{"compound": "MgZn7Se8", "space_group": "F-43m", "system": "point defect In_Mg, atomically ordered alloy", "method": "HSE06 + a hydrogenic model with r2SCAN's band mass", "remark": "the host's gap may be too narrow; this method missed its lab check", "transition level above valence band (+1/0) [eV]": 2.47, "transition level below conduction band (+1/0) [eV]": 0.02}
{"compound": "hydroxylated (101) face of α-cristobalite SiO2 with 4.9 OH nm⁻² present as single silanols", "system": "band of the Si-O stretch of OH bonded to Si (mixed with the motion of the slab's own bonds; 3 modes per cell) at the reacting site after the step O-H* + HfBr4 → O-HfBr3* + HBr, lateral cell size 1.6 nm²", "method": "DFT-PBEsol", "remark": "not checked against measurements; the product may have lower forms", "infrared intensity (per cell, field normal to the surface) [km/mol]": 43}
{"compound": "N-decorated O vacancy near the interface of amorphous Al2O3 on amorphous InGaZnO4", "system": "0.2 Å deep in a-InGaZnO4, measured from interface 1", "method": "hybrid DFT (HSE06)", "remark": "one site in one model; the defect moves or rebonds away from this site; its depth differs with its charge", "intrinsic atomic orbital (IAO) charge of the N atom (charge state +4) [e]": -0.04}
{"compound": "gallium zinc oxide (amorphous, 1 Ga per 5 Zn)", "system": "Zn atom (bonded to 3 O; 2.81 Å from the defect) at an O vacancy holding two H (charge 0; as two H on metals; the missing O was bonded to 1 Ga and 3 Zn; nearest metals Zn at 1.6 Å, Ga at 2.0 Å, Zn at 2.2 Å, Zn at 2.3 Å and Ga at 3.3 Å)", "method": "LAK on r2SCAN geometries", "remark": "such values missed their lab check; a learned potential made the glass", "quadrupole coupling C_Q of ⁶⁷Zn [MHz]": 59.7}
{"compound": "indium zinc oxide (amorphous, 1 In per 1 Zn)", "system": "O atom (of those within 4 Å) whose 1s level changes most at an O vacancy (charge +2)", "method": "r2SCAN with half a core hole", "remark": "such values missed their lab check; a learned potential made the glass; some sites aren't minima in HSE06; some sites include a lasting rearrangement of the glass", "shift of the onset of the O K-edge absorption (relative to the same atom without the defect, highest of 32 sites) [eV]": 0.55, "scatter (1σ) of the shift of the onset of the O K-edge absorption (over 32 sites) [eV]": 0.41, "shift of the onset of the O K-edge absorption (relative to the same atom without the defect, mean over the 9 sites where it's bonded to 2 In and 2 Zn) [eV]": -0.22, "shift of the onset of the O K-edge absorption (relative to the same atom without the defect, mean over the 4 sites where it's bonded to 3 In) [eV]": -0.12, "shift of the onset of the O K-edge absorption (relative to the same atom without the defect, mean over the 8 sites where it's bonded to 3 In and 1 Zn) [eV]": -0.17, "shift of the onset of the O K-edge absorption (relative to the same atom without the defect, mean over the 6 sites where it's bonded to 1 In and 3 Zn) [eV]": -0.01}
{"compound": "single Zn adatom at a triangular-microfacet step edge (B step) on the (111) face of Ag", "method": "r2SCAN+rVV10", "energy at the step's foot relative to the terrace [eV]": -0.495}
{"compound": "polar orthorhombic HfO2", "space_group": "Pca21", "system": "point defect Ta_Hf, charge -2, spin 1/2, about C1 symmetry, nucleus: O with 4 Hf at 2.13 to 2.25 Å, 3.67 Å from the atom with the most spin", "method": "hybrid DFT (HSE06)", "remark": "this charge is never the stable one; the electron may be partly the host's own", "principal ¹⁷O hyperfine value (smallest in size) [MHz]": -3.71, "principal ¹⁷O hyperfine value (middle in size) [MHz]": -3.81, "principal ¹⁷O hyperfine value (largest in size) [MHz]": -7.90, "core-polarization part of the isotropic ¹⁷O hyperfine coupling [MHz]": 0.76}
{"compound": "Si-doped GaAlAs2 (P-4m2, 6.25% of Al sites substituted, 6.8×10²⁰ cm⁻³)", "system": "ordered alloy, neutral dopants in a periodic supercell, undoped r2SCAN lattice parameters, without SOC", "method": "HSE06 on r2SCAN geometries", "remark": "not checked against measurements", "band velocity relative to the undoped band's (corrected for the array's band folding, at the Fermi surface)": 0.99, "spectral weight kept by the unfolded band (at the Fermi surface) [%]": 95, "share of the band on Si (at the Fermi surface) [%]": 3.8, "share of the band on the replaced atom before doping (at the Fermi surface) [%]": 1.0}
{"compound": "reactant complex (RC) of the protolysis Ti(CH3)Cl3(g) + H2O2(g) → Ti(OOH)Cl3(g) + CH4(g)", "system": "spin multiplicity 1", "method": "ωB97M-V//ωB97X-D3(BJ)", "remark": "not checked against measurements", "enthalpy at 298 K relative to the separated reactants [kJ/mol]": -38.8}
{"compound": "initially bare rutile GeO2(110) surface at HCl coverage of 3.7 nm⁻²", "system": "lateral cell area of 1.07 nm²", "method": "r2SCAN+rVV10", "remark": "from a provisional projection; sensitive to the slab's thickness", "mean ICOHP of the intact back bonds to O before the modification (surface Ge bonded to 1 Cl of the added atoms) [eV]": -6.25, "mean ICOHP of the intact back bonds to O after the modification (surface Ge bonded to 1 Cl of the added atoms) [eV]": -5.42}
{"compound": "clean Cu(100) single-crystal surface", "system": "ordered monolayer of the amine C6H7N (R-NH2 → RNH2*, R = phenyl), grafting density 4.51 molecules/nm², 2 per simulation cell", "method": "BEEF-vdW on rev-vdW-DF2 geometries", "remark": "not checked against measurements", "work function of the uncoated surface [eV]": 4.73}
{"compound": "indium gallium oxide (amorphous, 2 In per 1 Ga)", "system": "O atom (bonded to 2 In and 1 Ga; 2.75 Å from the defect) at interstitial H (charge -1; as H on metal; nearest metals Ga at 1.7 Å, In at 1.9 Å, Ga at 3.0 Å, In at 3.2 Å and In at 3.4 Å)", "method": "LAK on r2SCAN geometries", "remark": "such values missed their lab check; a learned potential made the glass; the structure isn't a minimum in HSE06; usually not the lowest form at this charge", "quadrupole coupling C_Q of ¹⁷O [MHz]": 5.22}